Within r2SCAN, a Fe2Al2Ge(310) slab (space group No. 12) is found to have an E_surf of 1.45 J m-2.

Within r²SCAN+rVV10, an Al3SbTe3(20-1) slab (space group No. 8) (remark: may be polar) is found to have an E_surf of 0.59 J m-2.

a Na2Ba3Ca5B6N12(21-31) slab (space group No. 166) was studied in r2SCAN (remark: may be polar), where its E_surf equals 0.99 J m-2.

a NaSr15Ir8Ta8O48(201) slab (space group No. 1) was studied in r2SCAN, where its E_surf equals 1.56 J m-2.

Within r2SCAN, the (10-2) surface of Mg3Hf5O13 (space group P1) is found to have an E_surf of 1.57 J m-2.

Within r²SCAN+rVV10, an Al2SbAs(010) slab (space group No. 31) is found to have an E_surf of 0.80 J m-2.

Within r2SCAN, a Li2BiNbO6(2-1-16) slab (space group No. 146) (remark: may be polar) is found to have an E_surf of 1.02 J m-2.

Within r²SCAN+rVV10, the (10-17) surface of CsBiTe2 (space group R-3m) is found to have an E_surf of 0.33 J m-2.